DFT results

According to r2SCAN+rVV10, a shorted ferroelectric capacitor of (001)-oriented Hf₀.₅Zr₀.₅O₂ (space group Pca2_1) with VO₂-terminated SrVO₃(001) electrodes (8 cation planes thick, ordered alloy, cubic perovskite SrVO3 strained to fit the film, abrupt single-domain model, polarization counted from cubic fluorite) (remark: the same calculation in HSE06 missed its lab check; the electrode is strained by up to 6.8%; an electrode reconstructed; sensitive to spin) has an electron injection barrier at the electrode from which the polarization points away of 2.66 eV, an electron barrier height for polarization directed toward the interface of 2.71 eV, a hole barrier height for polarization directed away from the interface of 1.95 eV and a Φ_p (P pointing toward the interface) of 1.90 eV.
According to RPBE on r2SCAN+rVV10 geometries, a shorted capacitor of polar (Pca21) HfO2 (001) between Pt(111) electrodes (8 cation planes thick, fcc Pt strained to fit the film, abrupt single-domain model, polarization counted from cubic fluorite) (remark: the same calculation in HSE06 missed its lab check; the electrode is strained by up to 6.2%; an electrode reconstructed) has an electron injection barrier at the electrode from which the polarization points away of 2.86 eV, an electron barrier height for polarization directed toward the interface of 3.11 eV, a hole barrier height for polarization directed away from the interface of 1.72 eV and a Φ_p (P pointing toward the interface) of 1.48 eV.
According to r2SCAN+rVV10, a shorted capacitor of polar (Pca21) HfO2 (111) between N-ended MoN(0001) electrodes (6 cation planes thick, NiAs-type MoN strained to fit the film, abrupt single-domain model, polarization counted from cubic fluorite) (remark: the same calculation in HSE06 missed its lab check; the electrode is strained by up to 5.9%; an electrode reconstructed) has an electron injection barrier at the electrode from which the polarization points away of 3.43 eV, an electron barrier height for polarization directed toward the interface of 3.18 eV, a hole barrier height for polarization directed away from the interface of 1.49 eV and a Φ_p (P pointing toward the interface) of 1.74 eV.
At the LDA on r2SCAN+rVV10 geometries level, a ferroelectric o-phase (Pca21) HfO₂ (001) layer between two grounded C-terminated TaC (111) contacts (8 cation planes thick, rock-salt TaC strained to fit the film, single domain, polarization counted from cubic fluorite) (remark: the same calculation in HSE06 missed its lab check; an electrode reconstructed; an interface reacted) shows an electron injection barrier at the electrode from which the polarization points away of 2.33 eV, an electron barrier height for polarization directed toward the interface of 2.72 eV, a hole barrier height for polarization directed away from the interface of 2.10 eV and a Φ_p (P pointing toward the interface) of 1.71 eV.
At the LDA on r2SCAN+rVV10 geometries level, a shorted capacitor of wurtzite AlN (0001) between Pt(111) electrodes (10 cation planes thick, fcc Pt strained to fit the film, abrupt single-domain model) (remark: the same calculation in HSE06 missed its lab check; an electrode reconstructed) shows an electron injection barrier at the electrode from which the polarization points away of 3.08 eV, an electron barrier height for polarization directed toward the interface of 3.07 eV, a hole barrier height for polarization directed away from the interface of 1.25 eV and a Φ_p (P pointing toward the interface) of 1.25 eV.
According to LDA on r2SCAN+rVV10 geometries, a shorted capacitor of polar (Pca21) Hf0.5Zr0.5O2 (001) between Mo(110) electrodes (8 cation planes thick, ordered alloy, bcc Mo strained to fit the film, abrupt single-domain model, polarization counted from cubic fluorite, with Y in place of all the outermost cations and 1/2 O removed for each outermost cation at its top interface, polarized toward the top interface) (remark: the same calculation in HSE06 missed its lab check) has an electron injection barrier at the electrode from which the polarization points away of 1.21 eV, an electron barrier height for polarization directed toward the interface of 0.64 eV, a hole barrier height for polarization directed away from the interface of 2.75 eV and a Φ_p (P pointing toward the interface) of 3.32 eV.
According to PBEsol on r2SCAN+rVV10 geometries, a shorted capacitor of wurtzite GaN (0001) between Pt(111) electrodes (8 cation planes thick, fcc Pt strained to fit the film, abrupt single-domain model) (remark: the same calculation in HSE06 missed its lab check; in GaN, electron barriers came out too high and hole barriers too low) has an electron injection barrier at the electrode from which the polarization points away of 1.14 eV, an electron barrier height for polarization directed toward the interface of 1.22 eV, a hole barrier height for polarization directed away from the interface of 0.77 eV and a Φ_p (P pointing toward the interface) of 0.69 eV.
At the PBEsol on r2SCAN+rVV10 geometries level, a shorted ferroelectric capacitor of (001)-oriented HfO₂ (space group Pca2_1) with LaO-terminated LaNiO₃(001) electrodes (8 cation planes thick, cubic perovskite LaNiO3 strained to fit the film, abrupt single-domain model, polarization counted from cubic fluorite) (remark: the same calculation in HSE06 missed its lab check; the electrode is strained by up to 6.6%; an electrode reconstructed) shows an electron injection barrier at the electrode from which the polarization points away of 3.01 eV, an electron barrier height for polarization directed toward the interface of 2.73 eV, a hole barrier height for polarization directed away from the interface of 1.33 eV and a Φ_p (P pointing toward the interface) of 1.61 eV.
At the RPBE on r2SCAN+rVV10 geometries level, a shorted capacitor of polar (Pca21) ZrO2 (001) between NiAl(110) electrodes (8 cation planes thick, CsCl-type NiAl strained to fit the film, abrupt single-domain model, polarization counted from cubic fluorite) (remark: the same calculation in HSE06 missed its lab check; the electrode is strained by up to 7.8%; an electrode reconstructed) shows an electron injection barrier at the electrode from which the polarization points away of 1.27 eV, an electron barrier height for polarization directed toward the interface of 0.92 eV, a hole barrier height for polarization directed away from the interface of 2.70 eV and a Φ_p (P pointing toward the interface) of 3.05 eV.
According to RPBE on r2SCAN+rVV10 geometries, a ferroelectric o-phase (Pca21) Hf₀.₅Zr₀.₅O₂ (001) layer between two grounded Ti-terminated TiN (111) contacts (8 cation planes thick, ordered alloy, rock-salt TiN strained to fit the film, abrupt single-domain model, polarization counted from cubic fluorite, with 1/2 O removed for each outermost cation at its top interface, polarized toward the top interface) (remark: the same calculation in HSE06 missed its lab check; the film became distorted at an interface) has an electron injection barrier at the electrode from which the polarization points away of 0.74 eV, an electron barrier height for polarization directed toward the interface of 0.55 eV, a hole barrier height for polarization directed away from the interface of 3.39 eV and a Φ_p (P pointing toward the interface) of 3.58 eV.
At the r2SCAN+rVV10 level, a metal-ferroelectric-metal stack of (001)-oriented Pca2_1 HfO₂ and Si-terminated CoSi₂(001) at zero bias (monodomain ferroelectric 8 cation layers thick, CoSi₂ (CaF2 structure) constrained to its in-plane lattice, abrupt interfaces, polarization with respect to Fm-3m fluorite) (remark: the same calculation in HSE06 missed its lab check; the electrode is strained by up to 5.6%) shows an electron injection barrier at the electrode from which the polarization points away of 1.88 eV, an electron barrier height for polarization directed toward the interface of 1.78 eV, a hole barrier height for polarization directed away from the interface of 3.06 eV and a Φ_p (P pointing toward the interface) of 3.16 eV.
According to HSE06 band edges on the r2SCAN+rVV10 line-up, wurtzite AlN(0001) sandwiched between short-circuited Ru(0001) electrodes (10 cation planes thick, hcp Ru strained to fit the film, abrupt single-domain model) (remark: this method missed its lab check; sensitive to the k-mesh) has an electron injection barrier at the electrode from which the polarization points away of 3.12 eV, an electron barrier height for polarization directed toward the interface of 3.30 eV, a hole barrier height for polarization directed away from the interface of 2.55 eV and a Φ_p (P pointing toward the interface) of 2.37 eV.